First-principles data

Q: What does HSE06-D3(BJ)//r2SCAN+rVV10 give for the reaction OH* + aniline → NHPh* + H2O (surface group's replacement) on hydroxylated bixbyite In2O3(111), with 3.4 bridging OH per nm² (1.78 nm² cell) (remark: not checked against measurements; the product isn't quite the equation's)?
A: The reaction energy with both reactants and products at infinite separation is 0.16 eV, the reaction energy ΔE, separated reactants → adsorbed products (before desorption) is -1.03 eV and the energy cost of desorbing the gaseous product from the surface is 1.19 eV.

Q: What does ωB97M-V//PBE0-D3(BJ) give for the gas-phase reaction Si(OMe)4 + NH3 → Si(NH2)(OMe)3 + MeOH (remark: not checked against measurements)?
A: The 298 K reaction enthalpy is 49.0 kJ mol⁻¹, the G(products) − G(reactants) at 298 K and 1 bar is 40 kJ mol⁻¹, the G(products) − G(reactants) at 500 K and 1 bar is 32 kJ mol⁻¹ and the G(products) − G(reactants) at 700 K and 1 bar is 24 kJ mol⁻¹.

Q: What does HSE06 give for Te on Si's site next to interstitial F in diamond cubic Si (space group Fd-3m) (in its lowest form at each charge) (remark: unreliable, as a carrier is only weakly bound)?
A: The slope of the defect formation energy versus biaxial strain in the (001) plane (tensile positive) for charge state 0 is -151 meV/%, the lowest slope of formation energy vs. tensile strain among defect orientations, uniaxial stress along [110], charge 0 is -84 meV/% and the rate of change of the formation energy with uniaxial-stress tensile strain along [110], q = 0, highest value over orientations is -57 meV/%.

Task: estimate the r2SCAN result for charge-compensated Mo-doped monoclinic ZrO2 (P21/c) with Mo on 12.5% of the metal sites and metal vacancies on 6.25% of the metal sites (fully relaxed Zr26Mo4O64 supercell, one special quasi-random structure).
Answer: orientationally averaged static dielectric constant, clamped cell 21.7, lowest eigenvalue of the clamped static dielectric tensor 17.9, intermediate principal static dielectric constant at constant strain 22.6 and maximum principal value of the clamped static dielectric tensor (constant strain) 24.7

Q: What does HSE06 on r2SCAN+rVV10 geometries give for zinc-blende-type Ga0.75Sc0.25N alloyed with B at a cation fraction of 8.33% (fully relaxed Ga32Sc12B4N48 supercell, one special quasi-random structure) (remark: this method missed its lab check)?
A: The calculated E_gap (counting any defect levels) is 3.0 eV.

Q: What does LAK ΔSCF on r2SCAN geometries give for an O atom (neighbours Zn at 1.95 Å (which has 4 O), In at 2.02 Å (5 O), In at 2.04 Å (4 O); 2.39 Å from the defect) at an O vacancy (charge +2; the missing O was bonded to 3 In and 1 Zn; nearest metals In at 2.3 Å, Zn at 2.5 Å, In at 2.7 Å, In at 3.2 Å and In at 3.3 Å) in indium zinc oxide (amorphous, 1 In per 2 Zn) (remark: not checked against measurements; a learned potential made the glass; without the cell's charged background, about 0.2 eV higher per unit of positive charge)?
A: The oxygen 1s core-level binding energy minus its mean value in the film without defects is 0.28 eV.

Task: estimate the PBEsol ΔSCF on r2SCAN+rVV10 geometries result for a C atom (bonded to 3 H and 2 Al; one of 2 alike) of gaseous trimethylaluminium dimer (Al2Me6) (one molecule in free space) (remark: its lab check passed, but lacked some of these elements).
Answer: vacuum-referenced C 1s core-level binding energy calibrated against one experimental peak 290.21 eV and C 1s binding energy shift relative to C bonded to 4 H in gas-phase CH4 -0.63 eV

Q: What does r2SCAN give for Al_Si in zinc blende GeSi (space group F-43m, cubic) (ordered structure, -1 charge state)?
A: The direction-independent on-site spring constant k of aluminum is 11.4 eV/Å².

Q: What does r2SCAN give for O at the (10-12)[1-210] symmetric tilt grain boundary of hcp Ru (substitutional at the most open Ru site, one solute per 0.69 nm²) (remark: this method missed its lab check; the solute relaxes over 1 Å off that site)?
A: The solute binding energy relative to an interstitial site in bulk Ru, negative if bound is -0.06 eV.

Q: What does PBEsol ΔSCF on r2SCAN+rVV10 geometries give for a Sn atom (bonded to 4 F, and to 2 O of the surface) of intact adsorbed SnF4 on α-cristobalite SiO2(101) with 4.9 single silanols per nm² (coverage 0.61 per nm²) (remark: its lab check passed, but had no case like this; its calibration, in a metal, may not carry over)?
A: The Sn 3d5/2 BE (vs. E_vac of the adsorbate-free surface, one-point calibration to experiment) is 493.64 eV.

Q: What does r2SCAN+rVV10 give for a free-standing rock-salt (Fm-3m) MgO(110) slab with 10 cation layers (2×2 cell, with 1 × (O replaced by 2 F) on each face per 50 Å² cell) (remark: not checked against measurements)?
A: The ECN of cation layer 1 from each surface, averaged over the two sides is 4.1, the ECN of cation layer 2 from each surface, averaged over the two sides is 5.9, the ECN of cation layer 3 from each surface, averaged over the two sides is 6.0, the ECN of cation layer 4 from each surface, averaged over the two sides is 6.0 and the ECN of cation layer 5 from each surface, averaged over the two sides is 6.0.

Q: What does r2SCAN give for Hf0.5Zr0.5O2 in the polar orthorhombic phase (space group Pca2_1, No. 29) with uncompensated V_O on 3.12% of O sites (no applied stress, one quasirandom Hf16Zr16O62 supercell, single-domain homogeneous reversal by way of the T phase (P4_2/nmc)) (remark: the same calculation in r2SCAN+rVV10 missed its lab check; real films switch at far lower fields)?
A: The forward intrinsic coercive field (maximum-slope estimate from the switching path) is 14.9 MV/cm and the theoretical intrinsic coercivity from the steepest slope of the polarization-reversal path, backward is 14.5 MV/cm.

Q: What does r2SCAN+rVV10 give for initially bare NiSi(010), in the setting Pnma, whose b is the shortest axis, after adsorbing 7.1 F per nm² (1.13 nm² cell) (remark: a rebuilt layer, which a real surface needn't reach; the starting surface has a lower form)?
A: The Q_Bader (mean) of added F bound to 1 Si is -0.87 e and the mean bonded F-Si interatomic distance, added F attached to 1 Si is 1.596 Å.

Task: estimate the r2SCAN-D4//ωB97X-D3(BJ) result for the gas-phase dissociative electron attachment e⁻ + SiH3(tBu) → SiH2(tBu)⁻ + H (remark: not checked against measurements).
Answer: thermochemical onset at 0 K 2.54 eV

Q: What does transition-state theory on rev-vdW-DF2//r2SCAN+rVV10 give for the reaction Hf(OiPr)4 → C12H27HfO4* + H* (by C-H scission; Hf(OiPr)4 = tetraisopropoxohafnium) at a full inhibitor layer of aniline (bound by aniline → C6H6N* + ½ H2; 2.0 per nm²) on bare W(110) surface (1.48 nm² supercell, gas pressure 10 Pa) (remark: not checked against measurements; assumes that the H is carried off; no path to this product was searched; with estimated vibrations)?
A: The log10 of the net turnover frequency in s⁻¹ at 150 °C, neglecting competing reactions is -3.6, the log10 of the net turnover frequency in s⁻¹ at 250 °C, neglecting competing reactions is -3.3 and the log10 of the net turnover frequency in s⁻¹ at 350 °C, neglecting competing reactions is -3.7.

Q: What does r2SCAN give for a Ga atom (bonded to 4 O; 3.53 Å from the defect) at an O vacancy holding one H (charge -1; as H on metal; the missing O was bonded to 2 In and 2 Zn; nearest metals In at 1.5 Å, In at 2.1 Å, Zn at 2.5 Å, Zn at 2.6 Å and Ga at 3.9 Å) in low-density a-InGaZnO4 (ρ = 5.24 g/cm³) (remark: such values missed their lab check; a learned potential made the glass; metals trap two of the electrons, and in HSE06 such forms are almost never as stable as charge +1)?
A: The ⁷¹Ga quadrupole coupling constant (C_Q) is 17.0 MHz and the electric-field-gradient (EFG) asymmetry η is 0.31.

Task: estimate the r2SCAN+rVV10 result for a 180° wall with an (010) wall plane in the polar o-phase (Pca2_1) of ZrO2 (tetragonal pattern retained, polar layers in registry, -2% biaxial strain perpendicular to the polar axis) (remark: not checked against measurements).
Answer: areal energy density of the domain wall 330.5 mJ/m², barrier to translate the whole wall by one step with each O remaining in its original cation tetrahedron 32.0 mJ/m², critical electric field for barrier-free sideways motion of the whole domain boundary at 0 K, with no O leaving its cation tetrahedron 2.2 MV/cm, polarisation change across the wall, with oxygen remaining in its cation tetrahedron 121.3 μC/cm² and excess thickness due to the domain wall 10 pm

Q: What does LDA + Landauer transport give for manganese in the core of the Σ = 19 (116)[1-10] symmetric tilt CSL boundary in bcc molybdenum (solute in place of Mo, solute density per area 3.27 nm⁻²) (remark: the same calculation in r2SCAN missed its lab check on pure metals' clean boundaries; what a magnetic solute adds depends strongly on the functional; the functionals differ on the solute's moment; may not be converged; the boundary changed form in its last relaxation; its magnetic state is unsure)?
A: The RA_↑ is 1.30 fΩ m² and the spin-down resistance-area product is 1.30 fΩ m².

Q: What does DD-RSH-CAM give for Cl_O in PZT 50/50 (space group R3m, rhombohedral) (at the 9b lattice site, whose 1 titanium and 1 zirconium neighbours lie at a mean distance of 2.05 Å) (remark: this charge state isn't settled)?
A: The nearest-neighbour Cl–Ti distance, charge state +1 is 2.35 Å, the Cl off-site displacement, q = +1 is 0.22 Å, the nearest-neighbour Cl–Ti distance, charge state 0 is 2.32 Å and the Cl off-site displacement, q = 0 is 0.26 Å.

Q: What does optB88-vdW//rev-vdW-DF2 give for the reaction Nb(CH3O)5(gas) + 2/3 Si3H8(gas) ⟶ NbSi2(solid) + 5 CO(gas) + 61/6 H2(gas) (remark: this method missed its lab check, putting depositions too far uphill)?
A: The ΔE_elec of reaction is 9.39 eV, the Gibbs free energy of reaction at 200 °C and 1 bar partial pressure of each gas is -0.59 eV, the Gibbs free energy of reaction at 300 °C and 1 bar partial pressure of each gas is -2.26 eV and the Gibbs free energy of reaction at 400 °C and 1 bar partial pressure of each gas is -3.94 eV.

Q: What does r2SCAN give for Al0.75Sc0.25N:Lu (2.08 cat%), layered hexagonal structure with the layers fixed flat (fully relaxed Al35Sc12LuN48 supercell, one special quasi-random structure) (remark: the same calculation in HSE06 missed its lab check)?
A: The calculated E_gap (counting any defect levels) is 2.2 eV.

Task: estimate the dielectric-dependent range-separated hybrid r2SCAN result for Al on Mo's site in free-standing monolayer 2H-MoS2.
Answer: q at EF = E_VBM + Eg/2 0.00 e, highest thermodynamically stable charge state 1 e and lowest stable charge state -2 e

Q: What does HSE06 give for Sb_Si in sinoite (disilicon dinitride oxide) (each chemical potential set to the energy per atom of the pure element) (remark: not checked against measurements)?
A: The formation energy ΔEf with the Fermi level at the center of the bandgap is 6.95 eV, the lowest-formation-energy charge state at midgap is -1 e, the formation energy in the +1 charge state with the Fermi level at the valence band maximum is 3.79 eV, the formation energy in the 0 charge state with the Fermi level at the valence band maximum is 6.98 eV, the formation energy in the -1 charge state with the Fermi level at the valence band maximum is 10.25 eV and the formation energy in the -3 charge state with the Fermi level at the valence band maximum is 21.56 eV.

Task: estimate the DD-r2SCAN result for W_Hf in HZO (space group Pc, monoclinic) (overall spin moment 1 μB when the defect charge is +1, 2 μB when it is 0) (remark: such barriers missed their lab check, and real ones can be far lower).
Answer: classical electron capture barrier at charge +1 from the configuration coordinate diagram 0.76 eV and activation barrier for capture of an electron at charge +1, Marcus model 0.72 eV

Q: What does r2SCAN+rVV10//rev-vdW-DF2 give for the reaction Al(CH3CH(CH2)CH3)(Cp)* → Al(CH3CH(CH2)CH3)* + (Cp)* on Al-terminated γ-TiAl(110) (remark: the same calculation in rev-vdW-DF2 missed its lab check; no saddle, as the path falls straight to the products; the slab's lower magnetic state isn't used)?
A: The barrier along the proposed path, relative to the adsorbed reactant is 0.10 eV.

Task: estimate the PBE0-D3(BJ)/SMD//B3LYP-D4 result for the aqueous cleavage of the Si-O bond of Si(OH)3-OHf(OH)3 (a cluster model of a silicate of Hf) by HF2⁻ (3 further explicit waters, etchant at 1 mol/L, associative path) (remark: this method missed its lab check; the change with temperature is unreliable; the metal has fewer neighbors than in many solids, so may react far more easily than its film; the metal may hold too few waters; forms with a further bridge, which can be much lower, were left out).
Answer: log10 of the Eyring rate constant per bond (s⁻¹) at 80 °C and 1 M etchant 3.7

Task: estimate the PBE0-D3(BJ)//ωB97X-D3(BJ) result for gas-phase negative ion formation via e⁻ + ScCl3(PH3) → ScCl2(PH3) + Cl⁻ (remark: not checked against measurements).
Answer: thermochemical onset at 0 K 1.65 eV

Task: estimate the RPBE ΔSCF on r2SCAN+rVV10 geometries result for a C atom (bonded to 2 C and S) of intact adsorbed PhSH on clean (100)-oriented TiN surface (areal coverage of 0.86 per square nanometer) (remark: not checked against measurements).
Answer: core-level C 1s binding-energy shift (relative to C bonded to 2 C and S in gaseous PhSH, after adding the adsorbate-free surface's work function) -2.79 eV

Q: What does harmonic transition-state theory on RPBE//rev-vdW-DF2 give for the reaction (Cp)* → cyclo[CCHCHCHCH]* + H* on Ir(211)?
A: The log₁₀ of the forward rate constant kf (s⁻¹) at 200 °C is -1.6, the log₁₀ of the forward rate constant kf (s⁻¹) at 300 °C is 1.1, the log₁₀ of the forward rate constant kf (s⁻¹) at 400 °C is 3.0 and the log10 of the reverse rate coefficient in s⁻¹ per surface site at 300 °C, for unit coverages of the reacting species is 4.1.

Task: estimate the rev-vdW-DF2//r2SCAN+rVV10 result for Cr(CO)6-adsorbed hydroxylated m-HfO2 (-111) surface, 2.3 bridging and 2.3 terminal OH groups/nm² (adsorbed without dissociation, 0.76/nm²) (remark: not checked against measurements; a bond of the surface opens).
Answer: energy of adsorption, negative when adsorption is favorable -0.78 eV

Q: What does PBEsol give for rutile TiO2 with 2 Ti replaced by Y and 1 by W in a supercell of 8 formula units (zero-stress geometry, most favorable configuration found, SG Imm2, directions from the ideal rutile cell, a ≤ b) (remark: the same calculation in r2SCAN+rVV10 missed its lab check; the cell is polar, so this may be a frozen ferroelectric's response; undoped rutile TiO2 comes out much too soft)?
A: The soft phonon frequency for polarization along a is 77 cm⁻¹, the b-axis soft-mode frequency is 77 cm⁻¹, the frequency of the soft mode polarized along c is 61 cm⁻¹, the soft-mode fraction of the ionic dielectric constant along a is 0.21, the soft-mode share of the b-axis lattice permittivity is 0.21 and the Δε_soft/ε_ion along c is 0.30.

Task: estimate the r2SCAN+rVV10 result for a shorted capacitor of polar (Pca21) Hf0.5Zr0.5O2 (111) between Ru(0001) electrodes (6 cation planes thick, ordered alloy, hcp Ru strained to fit the film, abrupt single-domain model, polarization counted from cubic fluorite, with Ta in place of all the outermost cations and 1/2 O added for each outermost cation at its top interface) (remark: not checked against measurements).
Answer: up-minus-down polarization difference in n-type SBH, averaged over both electrodes -0.14 eV, energy difference between polarization states (up minus down) -0.45 J/m2 and top-electrode voltage that equalises the energies of the two polarisation states (to first order) 0.67 V